## intermetallic Fe2Al in Pnma
DFT-r2SCAN results
log moment slope with log volume: 0.81
hydrostatic bulk modulus: 141 GPa

## Cu3SnSeS3 in Cm
DFT-r2SCAN results
unscreened plasma energy of free electrons: 2.90 eV
least unscreened plasma energy over polarisations: 2.83 eV
lowest plasmon: 1.24 eV
width of clear window above plasmon: 0.00 eV
sunlight absorbed by an opaque piece: 69 %
daylight through a 10 nm film: 64 %

## intermetallic MgAg4Al3 in C2/m
DFT-r2SCAN results
mean Bader basin volume (Mg): 6.0 Å³
mean Bader basin volume (Ag): 22.9 Å³
mean Bader basin volume (Al): 12.4 Å³

## intermetallic Ti5FeRu4 in P4/mmm
DFT-r2SCAN results
nearest neighbours (Ti–Fe): 2.60 Å
nearest neighbours (Ti–Ru): 2.64 Å

## Co(VO)2(PO4)2·4H2O in P-1
r2SCAN+U shifted to the HSE06 gap results
onset of direct absorption at 1 per μm: 4.98 eV
calculated onset above band gap: 0.89 eV
onset of direct absorption at 10 per μm: 5.72 eV
direct absorption at 589 nm: 0.00 per μm
efficiency of an ideal solar cell 0.5 μm thick by direct absorption: 0.0 %

## intermetallic Sc6AuZn5 in Cmmm
DFT-r2SCAN results
absorption of a small sphere in water (400 to 700 nm): 19 μm²/μm³
absorption of a small sphere in water (700 to 1350 nm): 7.9 μm²/μm³

## monoclinic LaBO3
DFT-r2SCAN results
mean Bader charge (La): 2.27 e
mean Bader charge (B): 2.40 e
mean Bader charge (O): -1.55 e

## intermetallic Ti2Mn4Ga3 in C2/m
DFT-r2SCAN results
elastic constant (C11): 136 GPa
elastic constant (C12): 74.6 GPa
elastic constant (C13): 37.1 GPa
elastic constant (C22): 128 GPa
elastic constant (C23): 74.9 GPa
elastic constant (C33): 195 GPa

## C18H18ClN3O4 in P1
r2SCAN+rVV10 results
energy above hull: 248 meV/atom
cohesive energy: 4.93 eV/atom
density: 1.49 g/cm³

## RhPdAuSn in F-43m
DFT-r2SCAN results
interband ε2 (0.5 eV): 36
interband ε2 (0.75 eV): 18
interband ε2 (1 eV): 13
interband ε2 (1.25 eV): 14
interband ε2 (1.5 eV): 14
interband ε2 (2 eV): 13

## Ag5Te6 in C2/m
r2SCAN+rVV10 results
plasma frequency: 4.50 eV
rms Fermi velocity: 5.90 ×10⁵ m/s
resistivity times mean free path: 15.4 ×10⁻¹⁶ Ω m²
lowest plasma frequency: 4.00 eV
highest plasma frequency: 5.10 eV
resistivity times mean free path along best axis: 12.6 ×10⁻¹⁶ Ω m²

## intermetallic HfZrAl in P63/mmc
DFT-r2SCAN results
resistivity times mean free path along worst axis: 14.9 ×10⁻¹⁶ Ω m²

## Au2InSbSe4 in P1
r2SCAN+rVV10 results
bulk modulus: 23 GPa

## cesium barium calcium fluoride (Cs4BaCa3F12) in Im-3m
DFT-r2SCAN results
electrons per atom (filled shells, Cs 5p): 5.9
band centre from the valence band top (filled shells, Cs 5p): -4.75 eV
electrons per atom (filled shells, Ba 5p): 5.9
band centre from the valence band top (filled shells, Ba 5p): -8.18 eV
electrons per atom (filled shells, F 2p): 5.8
band centre from the valence band top (filled shells, F 2p): -0.67 eV

## Ba6MgAu3 in P21/m
DFT-r2SCAN results
volume: 44 Å³ per atom

## ordered Mg0.25Zn0.75F2 in Cm
r2SCAN + SOC results
r2SCAN gap with the coupling: 4.77 eV